First-principles data

Calculations on a Ga atom (bonded to 5 O; 3.82 Å from the defect) at interstitial H (charge +1; as a hydroxyl; nearest metals Ga at 2.5 Å, Ga at 2.7 Å, Ga at 2.7 Å, In at 2.7 Å and Ga at 3.3 Å) in amorphous In-Ga mixed oxide with a molar In-to-Ga ratio of 1:2 with r²SCAN (remark: such values missed their lab check; a learned potential made the glass) yield a quadrupole coupling C_Q of ⁷¹Ga of -17.8 MHz and a field-gradient asymmetry η of 0.86. With r2SCAN+rVV10, we obtain for the reaction In-O + NH3 → In-NH2 + H-O of one molecule with one In-O bond in amorphous InGaZnO4 (at one 2.13 Å bond picked as typical, with the attacked In bonded to 5 O, and the leaving O to 1 Ga, 2 Zn and 1 In at angles of 110°, 114° and 116° to the bond) (remark: a learned potential made the glass; other bonds change too) a zero-point correction to the energy of the molecule beside the bond before it reacts (relative to the free gas and the empty glass) of 0.14 eV and a zero-point correction to the reaction energy (from the free gas and the empty glass) of 0.12 eV. Calculations on Sc migration by the vacancy mechanism in TiB2 [P6/mmm] (on Ti's site, paired with a vacancy of Ti) with PBEsol on r2SCAN geometries (remark: not checked against measurements; may not be converged with the cell's size) yield a solute-vacancy binding energy (positive if they attract) of -0.13 eV. Calculations on the reaction Al(CH3CH(CH2)CH3)(Cp)* → Al(Cp)* + CH3CH(CH2)CH3* on Al-terminated D023-ZrAl3(110) with harmonic transition-state theory on r2SCAN+rVV10//rev-vdW-DF2 (remark: the same calculation in rev-vdW-DF2 missed its lab check on barriers; no saddle, as the path falls straight to the products) yield a log10 of the forward rate constant in s⁻¹ (200 °C) of 12.0, a log10 of the forward rate constant in s⁻¹ (300 °C) of 12.1, a log10 of the forward rate constant in s⁻¹ (400 °C) of 12.2 and a log10 of the backward rate constant in s⁻¹ (300 °C, per site at unit coverages) of 10.2. With r2SCAN+rVV10 on rescaled rev-vdW-DF2 geometries, we obtain for inward diffusion of Cl at the Rh(110) surface (1.6 Cl atoms/nm², from its most stable site on the surface to that 2.15 to 4.3 Å deep) (remark: not checked against measurements; a lower route may have been missed) an overall barrier (without zero-point energy) of 8.11 eV. With RPBE on rescaled r2SCAN geometries, we obtain for an extra N atom in amorphous Ru70Ta30 (in one cell, at the most stable site, with nearby atoms Ta 2.00, Ta 2.03, Ta 2.05, Ru 2.21, Ru 2.29 Å away, without zero-point energy) (remark: not checked against measurements; the glass itself settled at a site, which makes this unsure; a most stable site has a host atom moved to another place, and a lower one may have been missed; a learned potential made the glass) a solution energy at the most stable site (per atom, from N2 gas) of -0.26 eV. Calculations on Ag on the Mg site (Ag_{Mg}) in rock-salt MgO (charge 0, spin 1/2, about D4h symmetry, nucleus: Mg with 6 O at 2.08 to 2.10 Å, 4.22 Å from the atom with the most spin, mean of 2 alike) with PBEsol on HSE06 geometries yield a quadrupole coupling eQVzz/h of ²⁵Mg of 0.77 MHz and a net spin on the atom (in its Voronoi cell) of 0.009 electrons. Calculations on the band of the skeletal bend at CH bonded to two C and N (mixed with the rock of CH3 bonded to C; the 2nd highest in wavenumber of 3 such; one mode per cell) at the reacting site after the step SiH3(NiPr2) → SiH3* + NiPr2* on pristine Ru(0001) (1.0 nm² cell) with rev-vdW-DF2 (remark: such values missed their lab check in r2SCAN+rVV10; the product may have lower forms) yield a harmonic wavenumber of 356 cm-1. Calculations on Mg atom migration along the coincidence-matched Al(111)/TiN(111) heterointerface with Ti-terminated TiN (matched at 13:12 surface cells, rotated by 16.1°, TiN strained by -1.7% and -1.7%) with GGA-PBEsol (remark: the same calculation in r2SCAN missed its lab check; an idealized interface) yield an activation energy including any defect formation (along [-101]) of 1.16 eV, an activation energy including any defect formation (along [1-21]) of 1.16 eV, an activation energy in the easiest direction minus the bulk's of -0.17 eV and an activation energy in the easiest direction minus the bulk's, plus the segregation energy of -0.33 eV. With GGA-PBEsol, we obtain for the band of the antisymmetric Si-C stretch of CH3 bonded to Si (mixed with the motion of the slab's own bonds; rock of CH3 bonded to Si; 2 modes per cell) at the reacting site before the step O-SiMe3* + ZrCl4 → O-ZrCl3* + SiMe3Cl (earlier: SiMe3(NMe2) binds at O-H and loses NMe2 as HNMe2) on SiO2(101) (α-cristobalite, 4.9 single silanols/nm²) (1.6 nm² cell) a mean length of the stretching bonds of 1.864 Å. With optB88-vdW//rev-vdW-DF2, we obtain for the deposition of Ti5Si3(s) from 5 Ti(C6H6)2(g) and 6 Si2Cl6(g) with release of 10 C6H6(g) and 9 SiCl4(g) (remark: this method missed its lab check, putting depositions too far uphill) an electronic reaction energy of -5.92 eV, a reaction free energy with each gas at 1 bar (200 °C) of -10.73 eV, a reaction free energy with each gas at 1 bar (300 °C) of -11.70 eV and a reaction free energy with each gas at 1 bar (400 °C) of -12.65 eV. Calculations on a Zn atom (bonded to 4 O and 1 H; to 4 O without the defect; 1.71 Å from the defect) at an O vacancy holding one H (charge -1; as H on metal; the missing O was bonded to 2 Ga and 1 Zn; nearest metals Zn at 1.7 Å, Ga at 1.9 Å, Zn at 2.5 Å, Zn at 3.0 Å and Ga at 3.1 Å) in amorphous Ga-Zn mixed oxide with a molar Ga-to-Zn ratio of 1:1 with HSE06 on r2SCAN geometries (remark: such values missed their lab check; a learned potential made the glass; metals trap two of the electrons; includes a lasting rearrangement of the glass; the sign means little, as η is near 1) yield a quadrupole coupling C_Q of ⁶⁷Zn of -22.0 MHz. Calculations on Al on Hf's site next to Ta on Hf's site in monoclinic HfO2 [P21/c] (in its lowest form at each charge) with DD-r2SCAN (remark: not checked against measurements) yield a relaxation volume (charge 0) of -7.9 Å³, a slope of the formation energy with tensile biaxial strain in the (001) plane (charge 0) of 265 meV/% and a slope of the formation energy with tensile strain under uniaxial stress along [100] (charge 0) of 55 meV/%. With DD-RSH-CAM, we obtain for Bi on Te's site in Mg3CdTe4 [P-43m] (an ordered alloy) (remark: this method missed its lab check on levels) an emission width at 300 K (electron capture at charge 0) of 0.39 eV. With ωB97X-D3(BJ), we obtain for an intermediate of the gas-phase silylation Hf(N(CH3)2)4 + SiHCl3 → Hf(N(CH3)2)3(SiCl3) + HN(CH3)2 (singlet, whose only reacting bonds are the old Hf-N and the new H-N, off the path) an entropy at 298 K and 1 bar relative to the separated reactants of -202.0 J/(mol K), a Hf-Cl distance (additional bond between the two reactants) of 2.75 Å and a total Hirshfeld charge on the first reactant's atoms of 0.11 e. Calculations on the reactant-complex minimum on the gas-phase potential energy surface for the oxidative addition Ru(CH2CHCH2)2 + SiH2Cl2 → Ru(CH2CHCH2)2(SiH2Cl)Cl (singlet) with ωB97X-D3(BJ) yield a Si-Cl distance (bond that the reaction breaks) of 2.10 Å, a Si-Cl Mayer bond order (bond that the reaction breaks) of 1.06, a Ru-Si distance (bond that the reaction forms) of 2.27 Å, a Ru-Si Mayer bond order (bond that the reaction forms) of 0.90, a Ru-Cl distance (bond that the reaction forms) of 3.55 Å and a Ru-Cl Mayer bond order (bond that the reaction forms) of 0.05.